Simulation summary

| formula | space group | system | theory | remark | defect formation energy [eV] |
|---|---|---|---|---|---|
| trigonal MoWSTe$_{3}$ | P3m1, no. 156 | neutral V$_{\mathrm{S}}$ center, 24-atom supercell, referenced to the pure elements | PET-OMat-S (machine-learned potential) | doubtful: it includes the strain energy of another functional's geometry | 3.1 |
| trigonal MoWSe$_{2}$Te$_{2}$ | P3m1, no. 156 | neutral Te$_{\mathrm{Se}}$ center (next to 3 Mo), 24-atom supercell, referenced to the pure elements | DFT-PBE | doubtful: it includes the strain energy of another functional's geometry | 0.9 |
| monoclinic InAl$_{5}$N$_{6}$ | P2/m, no. 10 | neutral V$_{\mathrm{Al}}$ center (site 2 of 3), 24-atom supercell, referenced to the pure elements | PET-OMat-S (machine-learned potential) | - | 6.7 |
| rhombohedral BaB$_{6}$ | R-3m, no. 166 | neutral O$_{\mathrm{i}}$ center, Ba-rich chemical potentials, 28 atoms per supercell, biaxial ε$_{∥}$ = +3% in (111) | revPBE | doubtful: it includes the strain energy of another functional's geometry | -1.4 |
| rhombohedral BiSbSe$_{3}$ | R3m, no. 160 | neutral V$_{\mathrm{Se}}$ center (next to 3 Bi), 35-atom supercell, referenced to the pure elements | SevenNet-0+D3(BJ) (machine-learned potential) | - | 1.3 |
| Nb2SSe3 | P-6m2 | neutral H interstitial, 36-atom cell, from the pure elements | PBE+D3(BJ) | - | -0.7 |
| Pt | - | neutral H$_{\mathrm{i}}$ center, 27-atom supercell, referenced to the pure elements | DFT-r2SCAN | - | 0.7 |
| Cs2Ni3Se4 | Fmmm | neutral Ni-on-Se antisite, 36-atom cell, from the pure elements | PET-OMat-S (machine-learned potential) | - | 3.6 |